crystal & space group & method & elastic stiffness C11 [GPa] & elastic stiffness C12 [GPa] & elastic stiffness C13 [GPa] & elastic stiffness C33 [GPa] & elastic stiffness C44 [GPa] & elastic stiffness C66 [GPa] \\
\hline
MnCuAu2 & P4/mmm & r²SCAN & 145 & 135 & 131 & 163 & 65.6 & 80.7 \\